Calculated properties

Experiment gives ZnS (phase not stated) an electronic permittivity of 5.17 and a refractive index of 2.356 (Ag-activated). Experiment gives ZnS (wurtzite, P63mc) a size of the birefringence of 0.004 (single crystal, at 1400 nm). GGA-PBEsol predicts that ZnS (zinc monosulfide) (P63mc) has a lowest optical phonon at the zone centre (negative if imaginary) of 17.59 cm⁻¹, a mean electronic relative permittivity of 6.088, a long-wavelength refractive index (mean over directions) of 2.467 and a birefringence (extraordinary less ordinary index) of 0.002.
r²SCAN predicts that Ca3PIBr2 (P4/mmm) has a lowest optical phonon at the zone centre (negative if imaginary) of 13.72 cm⁻¹, a mean electronic relative permittivity of 4.701 and a long-wavelength refractive index (mean over directions) of 2.168.
r²SCAN predicts that PdP2O6 (Pmna) (+1.5% uniaxial strain along [100]) has a lowest optical phonon at the zone centre (negative if imaginary) of 49.79 cm⁻¹.
r²SCAN predicts that Ga2NiZr6 (P-62m) (P = 2 GPa) has a lowest optical phonon at the zone centre (negative if imaginary) of 109.4 cm⁻¹.
GGA-PBEsol gives AlGa2N2As (P3m1) a lowest optical phonon at the zone centre (negative if imaginary) of 65.93 cm⁻¹.
r²SCAN predicts that K2WO4 (potassium orthotungstate) (Fd-3m) has a lowest optical phonon at the zone centre (negative if imaginary) of 67.00 cm⁻¹, a mean lattice thermal conductivity at 300 K of 1.567 W/(m K) and a mean lattice thermal conductivity at 300 K with a single isotope of each element of 1.571 W/(m K).
GGA-PBEsol gives ordered Hf0.5Zr1.5Pt (P4mm) a lowest optical phonon at the zone centre (negative if imaginary) of 71.80 cm⁻¹.
Stillinger-Weber (force field) gives ZnCd5SeS3Te2 (Cm) a lowest optical phonon at the zone centre (negative if imaginary) of 67.15 cm⁻¹.
HSE06 gives HgPb2ZnS4 (P-42m) a lowest optical phonon at the zone centre (negative if imaginary) of 34.83 cm⁻¹.
r²SCAN gives Ca3MoO6 (R-3) a lowest optical phonon at the zone centre (negative if imaginary) of 111.8 cm⁻¹.
When MgSb2O6 (bystromite, P42/mnm) is measured, the refractive index is 1.885 (at 589 nm). GGA-PBEsol gives MgSb2O6 (magnesium antimonate) (P-31m) a lowest optical phonon at the zone centre (negative if imaginary) of 116.5 cm⁻¹, a mean electronic relative permittivity of 3.892, a long-wavelength refractive index (mean over directions) of 1.973 and a birefringence (extraordinary less ordinary index) of -0.207.
r²SCAN predicts that WNbTa4 (C2/m) (biaxially strained by +1.6% in the (010) plane, cell otherwise fixed) has a lowest optical phonon at the zone centre (negative if imaginary) of 103.0 cm⁻¹.
HSE06 predicts that InCuSr2O3S (P4/nmm) has a lowest optical phonon at the zone centre (negative if imaginary) of -50.76 cm⁻¹.
GGA-PBEsol predicts that Sn2SrCs2Se2S2 (C2/m) has a lowest optical phonon at the zone centre (negative if imaginary) of 24.73 cm⁻¹.
SevenNet-l3i5 (machine-learned potential) gives CaLaPdZn2 (Imm2) a lowest optical phonon at the zone centre (negative if imaginary) of 63.69 cm⁻¹.
GGA-PBEsol predicts that WHfAg2O6 (R-3) (same cell size and shape as Na2HfWO6) has a lowest optical phonon at the zone centre (negative if imaginary) of 67.58 cm⁻¹, a mean electronic relative permittivity of 7.324, a long-wavelength refractive index (mean over directions) of 2.706 and a birefringence (extraordinary less ordinary index) of -0.038.